Computed values

As measured, SnO2 (P42/mnm) has a band gap of 3.5 eV (n-type electrode). According to PBEsol, rutile SnO2 (space group P42/mnm, #136) (-1% biaxial strain in the (001) plane) (remark: doubtful) has a calculated E_gap of 1.01 eV.
According to SCAN, Heusler ZrNi2In (space group Fm-3m, #225) has a calculated E_gap of 0.00 eV.
Experimentally, Mg0.5Zn0.5O (alloy) has a band gap of 4.5 eV (film). According to HSE06@PBE, MgZnO2 (space group P3m1) has a calculated E_gap of 3.59 eV.
At the PBE+D3(BJ) level, brucite MgH2O2 (space group P-3m1, #164) (+3% biaxial strain in the (0001) plane) shows a calculated E_gap of 4.35 eV.